Simulation summary

crystal; system; method; remark; electronic dielectric constant along a; ion-clamped dielectric constant along b; optical permittivity ε∞ along c
rutile TiO2–ZrO2 with (101) superlattice ordering; 2 and 2 cation planes in turn, stress-free, space group P21/c, the ideal rutile cell's axes; PBEsol on r2SCAN+rVV10 geometries; this method missed its lab check; 5.81; 6.04; 6.72
cell of 16 CaO formula units in the NaCl structure with 1 Ba substituting for Ca; stress-free, space group Im-3m, pseudocubic axes a ≤ b ≤ c; PBEsol on r2SCAN+rVV10 geometries; this method missed its lab check; 3.90; 3.90; 3.90
anatase TiO2 with 1 Bi for Ti and 1 F for O in 16 formula units; lowest arrangement found, stress-free, space group P1, the ideal anatase cell's axes a ≤ b; PBEsol on r2SCAN+rVV10 geometries; "this method missed its lab check; functionals give different space groups"; 6.45; 6.76; 6.21
(001) rs-MgO/rs-ZnO SL; 1 and 1 cation planes in turn, stress-free, space group P4/mmm, pseudocubic axes a ≤ b; DFT-LDA; the same calculation in PBEsol on the r2SCAN+rVV10 structure missed its lab check; 4.14; 4.14; 4.15
SrZrO3 perovskite with 1 Ca on Zr sites and 1 oxygen vacancy per 8 f.u.; lowest arrangement found, stress-free, space group P1, pseudocubic axes a ≤ b ≤ c; DFT (PBEsol); the same calculation in PBEsol on the r2SCAN+rVV10 structure missed its lab check; 4.49; 4.44; 4.48
Zn-substituted rutile TiO2 with interstitial hydrogen (16-f.u. supercell, 1 Zn_Ti, 2 H_i); lowest arrangement found, stress-free, space group P1, the ideal rutile cell's axes a ≤ b; DFT (PBEsol); "the same calculation in PBEsol on the r2SCAN+rVV10 structure missed its lab check; the rutile cell can't hold a distortion that may lower it"; 6.73; 6.80; 8.04
Ruddlesden-Popper Sr5Ti4O13 with 2 La for Sr and 2 Al for Ti in 2 formula units; lowest arrangement found, stress-free, space group P-1, the ideal Ruddlesden-Popper cell's axes a ≤ b; PBEsol on r2SCAN+rVV10 geometries; "this method missed its lab check; its symmetry isn't settled"; 5.40; 5.40; 5.21
8-formula-unit perovskite BaZrO3 cell containing 1 Sc in place of Zr and 1 H on interstitial sites; lowest arrangement found, stress-free, space group Pm, pseudocubic axes a ≤ b ≤ c; DFT (PBEsol); the same calculation in PBEsol on the r2SCAN+rVV10 structure missed its lab check; 4.88; 4.82; 4.93
C-alloyed SrHfO3 perovskite with 1 C on the Hf sublattice per 8 formula units; stress-free, space group P1, pseudocubic axes a ≤ b ≤ c; DFT-LDA; the same calculation in PBEsol on the r2SCAN+rVV10 structure missed its lab check; 4.22; 4.22; 4.26
rutile TiO2 with 2 In for Ti and 1 O vacancy in 16 formula units; lowest arrangement found, stress-free, space group P1, the ideal rutile cell's axes a ≤ b; PBEsol on r2SCAN+rVV10 geometries; "this method missed its lab check; the rutile cell can't hold a distortion that may lower it"; 6.33; 6.32; 7.41
a (111) superlattice of perovskite BaTiO3 and BaZrO3; 3 and 1 cation planes in turn, stress-free, space group Cm, pseudocubic axes a ≤ b ≤ c; PBEsol on r2SCAN+rVV10 geometries; "this method missed its lab check; functionals give different space groups"; 5.91; 5.91; 5.77
perovskite SrHfO3 with 1 Na for Sr and 1 F for O in 8 formula units; lowest arrangement found, stress-free, space group Pm, pseudocubic axes a ≤ b ≤ c; DFT-LDA; the same calculation in PBEsol on the r2SCAN+rVV10 structure missed its lab check; 4.39; 4.25; 4.37